DFT results

Formula; Symmetry; System; measured; Method; Remark; Result
InN; -; neutral vacancy on the In sublattice (VIn), 36 atoms per supercell; undoped InN (wurtzite, P63mc): band gap = 0.7 eV (298 K, approximate); DFT-HSE06; doubtful: the moment doesn't fit the electron count, so bands are partly filled on this k-mesh; "theoretical maximum bandgap in the neighbourhood of the Fermi energy 0.205 eV; theoretical HOMO-LUMO gap 0.000 eV; net spin magnetisation per cell 3.25 μB; maximum local spin moment 0.656 μB"
MoPt; Pmma; (001) surface, 14.7 Å film; -; DFT-PBEsol; -; surface formation energy 2.52 J m-2
SnSi5 (010); Imm2; hydrogen-terminated film, 11.9 Å thick; -; r²SCAN+rVV10; -; ionization potential 4.40 eV
SnPbTe2 (11-20); R-3m; 4.5 Å slab; -; DFT-PBEsol; -; electron affinity 3.73 eV
Ta2Nb2CN3; P3m1; -; -; TPSS; -; density of states within about 0.4 eV of the Fermi energy 0.272 states/eV per atom
ZnHgSeTe (11-20); R3m; 6.5 Å slab; -; DFT-r2SCAN; -; "mean distance to the closest neighbouring atom 2.512 Å; extent of the slab's atomic coordinates along the surface normal 4.703 Å; minimum nearest-neighbour distance 2.382 Å"
MnFePtGa; F-43m; (110) surface, 6.3 Å film; -; DFT-PBEsol; -; WF 4.62 eV
GeSiO4; Cmmm; neutral vacancy on the Si sublattice (VSi), 24 atoms per supercell; -; r²SCAN+rVV10; -; "theoretical maximum bandgap in the neighbourhood of the Fermi energy 3.910 eV; theoretical HOMO-LUMO gap 0.000 eV"